According to HSE06, Ba3SrN2FBr (Pm) has a mean distance from Ba to its 3 nearest neighbours of 2.736 Å and a mean distance from Sr to its 3 nearest neighbours of 2.684 Å.